Simulation summary

A Hf atom (in C6H18HfN3; bonded to 3 N, and to O of the surface) of the adsorbed product of the step O-H* + Hf(NMe2)4 → O-Hf(NMe2)3* + HNMe2 on (OH + H)/Si$_{0.5}$Ge$_{0.5}$(100) (Si–OH and Ge–H on each dimer, alternate sides of the row) (at a coverage of 0.82/nm²) was studied in PBEsol ΔSCF on r²SCAN+rVV10 geometries (remark: not checked against measurements; one random arrangement of the alloy; the product may have lower forms; less sure for a transition metal in a compound), where its BE(Hf 4f7/2) − BE(Hf 4f7/2, Hf bonded to 4 N in gaseous Hf(NMe2)4) equals -0.49 eV.
Within transition-state theory with Eckart tunneling on PBE0-D3(BJ)//ωB97X-D3(BJ), the gas-phase reaction Zr(N(CH3)2)4 + cyclo[CH2SiH2CH2SiH2] → Zr(CH2SiH2CH2SiH2N(CH3)2)(N(CH3)2)3 (second reactant: a molecular model of a carbosilane ring of two Si; surface modeled: a low-k organosilicate) (remark: not checked against measurements; another of the model's groups binds in the highest saddle, which may lie too low) is found to have a decadic logarithm of the reaction rate constant in cm³ per molecule per second at 100 °C in the high-pressure limit of -21.5, a decadic logarithm of the reaction rate constant in cm³ per molecule per second at 200 °C in the high-pressure limit of -20.5, a decadic logarithm of the reaction rate constant in cm³ per molecule per second at 300 °C in the high-pressure limit of -19.8 and a decadic logarithm of the reaction rate constant in cm³ per molecule per second at 400 °C in the high-pressure limit of -19.2.
wurtzite Al0.75Sc0.25N with Si on 12.5% of the cation sites and compensating vacancies on 4.17% of the cation sites (stress-free, one quasi-random Al28Sc12Si6N48 cell, single domain) was studied in r²SCAN+rVV10, where its frozen-ion piezoelectric constant e33 equals -0.43 C/m2, its ion-relaxation contribution to e33 equals 2.69 C/m2 and its clamped-ion elastic stiffness C33 equals 406 GPa.
the gas-phase reaction Zn(C2H5)(hfac) → ZnH(hfac) + C2H4 (hfac: hexafluoroacetylacetonate) was studied in transition-state theory on PBE0-D3(BJ) with Lindemann falloff (remark: the same calculation in ωB97M-V missed its lab check on main-group rates), where its log10 k (s⁻¹) at 300 °C in 100 Pa N$_2$ equals -5.4.